{"formula": "tetragonal YCuCoP2", "sg": "I-4m2", "xc": "PBEsol+DMFT", "largest screened d-shell local moment in the paramagnetic phase [μ_B]": 0.132, "largest instantaneous d-shell magnetic moment [μ_B]": 1.335, "quasiparticle mass enhancement": 1.199}
{"formula": "1T-niobium disulfide", "sg": "P-3m1", "case": "at 1.5 GPa", "xc": "PBEsol+DMFT", "largest screened d-shell local moment in the paramagnetic phase [μ_B]": 0.143, "largest instantaneous d-shell magnetic moment [μ_B]": 1.675, "quasiparticle mass enhancement": 1.109}
{"formula": "tetragonal Ba2RuPbS6", "sg": "P4/mmm", "xc": "PBEsol+DMFT", "largest screened d-shell local moment in the paramagnetic phase [μ_B]": 1.832, "largest instantaneous d-shell magnetic moment [μ_B]": 2.254}
{"formula": "hexagonal MoSe2 (molybdenum diselenide)", "sg": "P-6m2", "case": "at 1.5 GPa", "xc": "PBEsol+DMFT", "largest screened d-shell local moment in the paramagnetic phase [μ_B]": 0.073, "largest instantaneous d-shell magnetic moment [μ_B]": 1.746}